DFT results

| compound | symmetry | system | functional | remark | result | expt. |
|---|---|---|---|---|---|---|
| AlN (aluminum nitride) | - | nitrogen–yttrium complex (N_{i}–Y_{Al}), in its lowest form at each charge | r2SCAN meta-GGA | not checked against measurements | relaxation volume (charge 0) 21.9 Å³; slope of the formation energy with tensile biaxial strain in the (001) plane (charge 0) -613 meV/%; slope of the formation energy with tensile strain under uniaxial stress along [100] (charge 0, minimum over orientations) -233 meV/%; slope of the formation energy with tensile strain under uniaxial stress along [100] (charge 0, maximum over orientations) -211 meV/% | - |
| aqueous [CoBr2(H2O)4] | - | octahedral, quartet | ωB97M-V/SMD//B3LYP-D4 with no outer waters | - | HOMO energy -9.013 eV; LUMO energy (may be a diffuse state) 0.489 eV; continuum solvation energy -133.0 kJ/mol; dipole moment 3.60 D | - |
| SiO2 (amorphous, surface OH: 4.1 nm⁻²) | - | band of the bend of OH bonded to Si (mixed with the motion of the slab's own bonds; Si-O stretch of OH bonded to Si; one mode per cell) at the reacting site before the step O-H* + SiMe3(OEt) → O-SiMe3* + EtOH, 1.5 nm² cell | r2SCAN+rVV10 | such values missed their lab check in r2SCAN+rVV10; one small patch, and a learned potential made the glass; less sure, as it couples to atoms that were held | harmonic wavenumber 868 cm-1 | - |
| Ir | Fm-3m | (210) surface, unreconstructed, vicinal to (110) | DFT (PBEsol) | not checked against measurements | work function 5.09 eV | Ir (fcc, Fm-3m): work function 5 eV (single crystal, (210) face, field emission) |
| product complex of the gas-phase protolysis TaCp(CO)4 + HCl → TaCl(CO)4 + CpH | - | singlet | PBE0-D3(BJ)//ωB97X-D3(BJ) | not checked against measurements | enthalpy at 298 K relative to the separated reactants 21.0 kJ/mol | - |
| ordered Hf0.5Zr0.5O2 | Pc, monoclinic | substitutional platinum impurity at the hafnium site (Pt_{Hf}), polar orthorhombic phase, Hf and Zr in alternate (001) planes, charge +1, spin 1/2, about C1 symmetry, nucleus: Zr with 7 O at 2.01 to 2.38 Å, 2.38 Å from the atom with the most spin | r2SCAN on HSE06 geometries | - | net spin on the atom (in its Voronoi cell) -0.006 electrons | - |
| wurtzite GaN | P63mc | Al on Ga's site next to Mn on Ga's site, charge 0, spin 2, about Cs symmetry, nucleus: Ga with 4 N at 1.95 Å, 3.18 Å from the atom with the most spin, mean of 2 alike | HSE06 hybrid DFT | the isotropic part lacks core polarization | principal ⁶⁹Ga hyperfine value (smallest in size) 13.5 MHz; principal ⁶⁹Ga hyperfine value (middle in size) 14.3 MHz; principal ⁶⁹Ga hyperfine value (largest in size) 16.4 MHz | - |
| CH3O adsorbed on ethylbenzene-precovered Ru(10-15) (1.8 PhEt/nm²) | - | 1.69 nm² cell, PhEt: ethylbenzene | RPBE//rev-vdW-DF2 | the same calculation in rev-vdW-DF2 missed its lab check on clean surfaces; the clean surface's cell may differ in width | change in adsorption energy from the clean surface (positive if weaker) 0.31 eV | - |
| o-hafnium dioxide | Pca21, orthorhombic | hydrogen–silicon complex (H_{i}–Si_{Hf}), charge 0, spin 1/2, about C1 symmetry, nucleus: O with 3 Hf at 2.06 to 2.13 Å, 2.78 Å from the atom with the most spin | DD-PBE0 on HSE06 geometries | this charge is never the stable one; the electron may be partly the host's own | isotropic ¹⁷O hyperfine coupling a -18.6 MHz; axial ¹⁷O hyperfine coupling b (A∥ = a + 2b) -3.86 MHz; quadrupole coupling eQVzz/h of ¹⁷O 1.54 MHz; net spin on the atom (in its Voronoi cell) 0.034 electrons | - |
| V_O–2H complex near the Si4O5N2/Si(001) interface | - | 0.6 Å into the amorphous Si4O5N2 from interface 1 | HSE06 hybrid DFT | one site in one model | net spin moment (charge state 0) 0.00 μB | - |
| Al3Ru2 | I4/mmm, tetragonal | vacancy-mediated cobalt diffusion, on Al's site, paired with a vacancy of Al | optB86b-vdW on r2SCAN geometries | not checked against measurements | solute-vacancy binding energy (positive if they attract) 0.17 eV | - |
| monoclinic zirconium oxide | P21/c, monoclinic | yttrium–fluorine complex (Y_{Zr}–F_{O}), charge +1, spin 1/2, on the O site with 3 Zr at a mean 2.09 Å, about C1 symmetry, nucleus: O with 2 Zr at 2.16 to 2.18 Å and 1 Y at 2.40 Å, with the most spin | r2SCAN on HSE06 geometries | in a test radical the isotropic part was over 25% off the all-electron value | isotropic ¹⁷O hyperfine coupling a -79.6 MHz; axial ¹⁷O hyperfine coupling b (A∥ = a + 2b) -102 MHz | - |
| reaction Si2Cl6* → 2 SiCl3* on Ni-terminated δ-Ni2Si(100) (axes b < a < c) precovered with 3.8 CO per nm² | - | 1.05 nm² cell | RPBE//rev-vdW-DF2 | the layer rearranges into a higher form than its reference, and a lower one may exist; DFT didn't follow the whole path | energy of the transition state relative to the gas-phase reactant 3.03 eV | - |
| amorphous In-Ga-Zn-O (In:Ga:Zn = 5:1:6) | - | In atom (bonded to 6 O; 3.80 Å from the defect) at an O vacancy with one H 3.3 Å away (charge -1; as H on metal; the missing O was bonded to 2 In and 2 Zn; the metals nearest to the vacant site are In at 1.6 Å, Zn at 1.8 Å, Zn at 2.0 Å, Zn at 2.3 Å and Zn at 3.6 Å) | LAK on r2SCAN geometries | such values missed their lab check, which had only other elements; a learned potential made the glass; it may ionize in a larger cell; metals trap two of the electrons, and in HSE06 such forms are almost never as stable as charge +1; the sign means little, as η is near 1 | quadrupole coupling C_Q of ¹¹⁵In 167 MHz | - |
| hydroxylated anatase TiO2(001), with 4.7 terminal OH per nm² | - | Si atom (bonded to C and 3 Cl, and to O of the surface) of intact adsorbed Si(nPr)Cl3, coverage 0.78 per nm² | HSE06 ΔSCF on r2SCAN+rVV10 geometries | not checked against measurements; the real surface's full reconstruction is left out | core-level Si 2p3/2 binding-energy shift (relative to Si bonded to C and 3 Cl in gaseous Si(nPr)Cl3) -0.95 eV | - |
| ZnTe (zinc telluride) | - | hydrogen–vacancy complex (H_{i}–V_{Te}), charge +1, C2v symmetry, local vibrational mode: the 3rd highest of 4 found about its light atoms, a bend or wag of H across its bonds to Zn and Zn | RPBE at r2SCAN's lattice | - | harmonic wavenumber (64-site cell, one k-point) 564 cm-1 | - |
| amorphous In-Ga-Zn-O (In:Ga:Zn = 3:2:1) | - | O atom (bonded to 1 In, 1 Ga and 1 Zn; 2.89 Å from the defect) at an O vacancy holding one H (charge -1; as H on metal; the missing O was bonded to 1 In, 2 Ga and 1 Zn; nearest metals Ga at 1.8 Å, Ga at 2.2 Å, In at 2.5 Å, Ga at 3.0 Å and Zn at 3.2 Å) | LAK on r2SCAN geometries | such values missed their lab check; a learned potential made the glass; it may ionize in a larger cell; metals trap two of the electrons, and in HSE06 such forms are almost never as stable as charge +1; includes a lasting rearrangement of the glass | quadrupole coupling C_Q of ¹⁷O 4.51 MHz | - |
| α-Al2O3 | R-3c | Si on Al's site next to Y on Al's site, in its lowest form at each charge | HSE06 hybrid DFT | not checked against measurements | lowest principal value of the elastic dipole (positive if it expands the crystal) (charge +1, Fermi level at the valence band top) 14.0 eV; middle principal value of the elastic dipole (positive if it expands the crystal) (charge +1, Fermi level at the valence band top) 16.5 eV; highest principal value of the elastic dipole (positive if it expands the crystal) (charge +1, Fermi level at the valence band top) 16.5 eV | - |
| Mg solute at the Σ13(431)[-111] symmetric tilt grain boundary of fcc Cu | - | substituting for Cu, 3.07 solute atoms per nm² | PBEsol + Landauer transport | the same calculation in r2SCAN missed its lab check on pure metals' clean boundaries; may not be converged | specific resistance added to the clean boundary's 0.001 fΩ m²; specific resistance 0.141 fΩ m²; mean electron reflection probability 14.1 %; Landauer conductance per area 0.9949 ×10¹⁵ S/m² | - |
| cubic indium sesquioxide | - | substitutional selenium impurity at the oxygen site (Se_{O}), net spin 1 μB at charge +1 and 0 μB at charge 0 | r2SCAN + one-dimensional multiphonon theory with HSE06 coupling | one charge is never the lowest (negative U); other routes probably dominate; such values missed their lab check badly, and real capture can be far faster | direct multiphonon capture cross-section at 300 K (electron capture at charge +1) 2.5e-15 cm² | - |
| a-InGaZnO4 (cooling rate 3 K/ps) | - | O atom (bonded to 2 In and 1 Zn; 3.94 Å from the defect) at an O vacancy (charge +2; the missing O was bonded to 3 Ga; nearest metals Ga at 1.6 Å, Ga at 2.1 Å, Ga at 2.7 Å, Ga at 2.7 Å and In at 3.2 Å) | r2SCAN meta-GGA | not checked against measurements; a learned potential made the glass; includes a lasting rearrangement of the glass; without the cell's charged background, about 0.2 eV higher per unit of positive charge; with the core hole its sign may differ | initial-state O 1s binding-energy shift (relative to its element's mean in the defect-free film) -0.56 eV; initial-state O 1s binding-energy shift (relative to the same atom without the defect) -0.32 eV | - |
| zincblende Si0.5Ge0.5 | F-43m, cubic | substitutional zinc impurity at the silicon site (Zn_{Si}), an ordered alloy, charge -1, spin 1/2, about Cs symmetry, nucleus: Si with 4 Ge at 2.40 to 2.41 Å, 6.05 Å from the atom with the most spin, mean of 2 alike | HSE06 hybrid DFT | probably depends on the cell's size | net spin on the atom (in its Voronoi cell) 0.029 electrons; net s spin on the atom (in its PAW sphere) 0.001 electrons; net p spin on the atom (in its PAW sphere) 0.013 electrons; net d spin on the atom (in its PAW sphere) 0.001 electrons | - |
| Si (silicon) | - | nitrogen–germanium complex (N_{Si}–Ge_{Si}), net spin 0 μB at charge +1 and 1 μB at charge 0 | DD-r2SCAN | - | transition level above valence band (+1/0) 0.21 eV; transition level below conduction band (+1/0) 0.94 eV | - |
| the reaction WCl6* + H* → WCl5* + HCl* on Si-terminated tetragonal WSi2(112) precovered with 7.2 H per nm² | - | 1.24 nm² cell | harmonic transition-state theory on rev-vdW-DF2 | this method missed its lab check on clean surfaces' barriers; the layer rearranges into a higher form than its reference, and a lower one may exist; a ligand has nearly left the adsorbed molecule; may be too fast, as any rise to the separated fragments isn't counted | log10 of the forward rate constant in s⁻¹ (200 °C, per site at unit coverages) -8.0; log10 of the forward rate constant in s⁻¹ (300 °C, per site at unit coverages) -4.3; log10 of the forward rate constant in s⁻¹ (400 °C, per site at unit coverages) -1.6 | - |